Calculated properties

porous low-k organosilicate glass (SiCOH) with two methyl groups per three Si atoms (simulated as Si27C18O45H54), one Xe atom, at one cell's bottleneck, centred 2.52 Å from the nearest atom of the undisturbed glass, closest contact Xe to H 3.04 Å | transition-state theory on r2SCAN+rVV10 (remark: not checked against measurements; the glass is a bond-switching model; the top is approximate, as no saddle converged; uncertain by an order of magnitude or more; a real film may be far more permeable) | cell-specific log10 permeability (mol/(m s Pa), dilute gas, T = 25 °C): -12.1 | cell-specific log10 permeability (mol/(m s Pa), dilute gas, T = 200 °C): -12.7 | cell-specific log10 permeability (mol/(m s Pa), dilute gas, T = 400 °C): -13.0
SiO2 in non-crystalline form, one Ne atom | transition-state theory on PBE0-D3(BJ) on r2SCAN+rVV10 geometries (remark: not checked against measurements; a learned potential made the glass; uncertain by an order of magnitude or more) | base-10 logarithm of the dilute-gas permeability P in mol/(m s Pa) at 25 °C, median across 5 cells: -20.6 | base-10 logarithm of the dilute-gas permeability P in mol/(m s Pa) at 200 °C, median across 5 cells: -18.1 | base-10 logarithm of the dilute-gas permeability P in mol/(m s Pa) at 400 °C, median across 5 cells: -16.7 | base-10 logarithm of the dilute-gas permeability P in mol/(m s Pa) at 900 °C, median across 5 cells: -15.4
amorphous carbon hydrogenated to 36 at.% H (model composition C96H54), one CO2 molecule | transition-state theory on r2SCAN on r2SCAN+rVV10 geometries (remark: not checked against measurements; the glass is a bond-switching model; may hold only below about 10^4 Pa; for the intact gas, which may also react with the glass; uncertain by an order of magnitude or more; a real film may be far more permeable) | base-10 logarithm of the dilute-gas permeability P in mol/(m s Pa) at 25 °C, median across 5 cells: -55.0